[r2SCAN+rVV10] bare, unpassivated (110) RuAl, surface Ru atom (bonded to 6 Al and 4 Ru, and to S of the adsorbate; 0.2 Å above the adsorbate-free surface's top heavy atom) beside intact adsorbed thiophene, at a coverage of 1.00/nm² (remark: at best metastable, as a reacted form is lower): shortest bond length Ru-Al = 2.54 Å, longest bond length Ru-Al = 2.72 Å, shortest bond length Ru-Ru = 2.93 Å, longest bond length Ru-Ru = 3.09 Å, bond length Ru-S (to the adsorbate) = 2.34 Å